DFT-r2SCAN run on an O vacancy near the interface of monoclinic HfO2(001) on amorphous SiO2, 6.0 Å into the amorphous SiO2 from interface 1, total charge 0, reaction: Si-Si + NH3 → Si-NH2 + H-Si (remark: one path at one site in one model; not checked against measurements) finished: energy change from the isolated neutral site and gaseous NH3 to the initial state = 0.02 eV, transition-state energy relative to the isolated neutral site and gas-phase NH3 = 1.92 eV, E_FS relative to neutral site + NH3(g) = -0.33 eV